Simulation summary

formula; case; theory; result
the transition state of the gas-phase protolysis NbH2F3 + H2 → NbH3F2 + HF; singlet path; ωB97X-D3(BJ); "Nb-F distance (breaking bond) 2.17 Å; Nb-F Mayer bond order (breaking bond) 0.41; H-H distance (breaking bond) 1.05 Å; H-H Mayer bond order (breaking bond) 0.34; Nb-H distance (forming bond) 1.87 Å; Nb-H Mayer bond order (forming bond) 0.61"
reaction intermediate of Nb(CH3)3F2 + Al(CH3)3 → Nb(CH3)4F + Al(CH3)2F (ligand exchange, gas phase); on the singlet surface, new bonds made with the old ones still present; ωB97X-D3(BJ); "Nb-F distance (bond that the reaction breaks) 2.08 Å; Nb-F Mayer bond order (bond that the reaction breaks) 0.42; Al-C distance (bond that the reaction breaks) 2.07 Å; Al-C Mayer bond order (bond that the reaction breaks) 0.66; Nb-C distance (bond that the reaction forms) 2.56 Å; Nb-C Mayer bond order (bond that the reaction forms) 0.49"